1. SrRuO3 (monostrontium ruthenate) (C222_1), neutral Sr vacancy defect (10-fold site), 40 atoms per supercell, pure elements as reference: SevenNet-l3i5 (machine-learned potential) E_form 5.29 eV
2. Cu3NbSe3Te (R3m), neutral Se on the Te site, 32 atoms per supercell, pure elements as reference: HSE06 hybrid DFT (remark: doubtful: it includes the strain energy of another functional's geometry) E_form -0.51 eV
3. TiSnS4 (P3m1), neutral S interstitial, 36-atom cell, from the pure elements: MACE-MPA-0+D3(BJ) (machine-learned potential) E_form 0.44 eV
4. La2PdAgGe2 (P-6m2), neutral Pd vacancy, 24-atom cell, from the pure elements: DFT (PBEsol) E_form 1.82 eV
5. HfCrRuAl (F-43m), neutral Hf on the Ru site, 32 atoms per supercell, pure elements as reference: DFT (PBEsol) (remark: doubtful) E_form 2.39 eV
6. BaZnGa (P6_3/mmc), neutral Zn vacancy defect, 24 atoms per supercell, pure elements as reference: r2SCAN meta-GGA E_form 0.86 eV
7. YNiSi (I4_1md), neutral Ni vacancy defect, 30 atoms per supercell, pure elements as reference: HSE06 hybrid DFT (remark: doubtful: it includes the strain energy of another functional's geometry) E_form 1.74 eV
8. W3Mo4 (I4/mmm), neutral Mo vacancy (site 1 of 2), 35-atom cell, Mo-rich: DFT (PBEsol) E_form 3.34 eV